ωB97X-D3(BJ) run on gaseous Nb(iPr)F4⁺, doublet, cation of: tetrafluoro(isopropyl)niobium finished: center-to-ligand Nb-C separation = 2.540 Å, center-to-ligand Nb-F separation = 1.809 Å, θ_min(C–Nb–F) = 80 °, widest angle at niobium between Nb–C and Nb–F bonds = 176 °, smallest F–Nb–F valence angle = 97 °, maximum bond angle θ(F-Nb-F) = 119 °
ωB97X-D3(BJ) run on transition state of the gas-phase ligand exchange NbH3Cp2 + AlCl3 → NbH3CpCl + AlCpCl2, spin multiplicity 1, reaction step 2/2 finished: distance between the Nb and C atoms whose bond is broken in the reaction = 2.90 Å, Nb–C Mayer BO (bond cleaved in the reaction) = 0.23, distance between the Al and Cl atoms whose bond is broken in the reaction = 2.21 Å, Al–Cl Mayer BO (bond cleaved in the reaction) = 0.82, niobium–chlorine distance for the bond that the reaction forms = 2.60 Å, Mayer bond order for the niobium–chlorine bond established in the course of the reaction = 0.49